{"formula": "Pca2₁ HfO2 with 18.8% Yb on cation sites, compensated by vacancies on 4.69% of O sites", "case": "at zero stress, single quasirandom Hf26Yb6O61 supercell without domain walls, tensor axes: 1 long axis, 3 along P (P = 0 in fluorite)", "xc": "PBEsol", "remark": "not checked against measurements; the polar phase is strongly distorted; a more distorted form of the stress-free polar phase is lower", "piezoelectric constant d33 [pm/V]": 0.4, "piezoelectric constant d31 [pm/V]": 4.0, "piezoelectric constant d32 [pm/V]": -1.5, "piezoelectric constant d15 [pm/V]": 7.8, "piezoelectric constant d24 [pm/V]": 15.4, "piezoelectric constant d33,f of a clamped film (along c) [pm/V]": 0.91}
{"formula": "polar orthorhombic (Pca21) ZrO2 with Sc on 6.25% of the cation sites and Nb on 6.25% of the cation sites", "case": "at zero stress, single quasirandom Zr28Sc2Nb2O64 supercell without domain walls, tensor axes: 1 long axis, 3 along P (P = 0 in fluorite)", "xc": "LDA", "remark": "not checked against measurements", "piezoelectric constant d33 [pm/V]": -3.3, "piezoelectric constant d31 [pm/V]": -1.2, "piezoelectric constant d32 [pm/V]": -2.8, "piezoelectric constant d15 [pm/V]": -2.4, "piezoelectric constant d24 [pm/V]": 9.3, "piezoelectric constant d33,f of a clamped film (along c) [pm/V]": -4.73}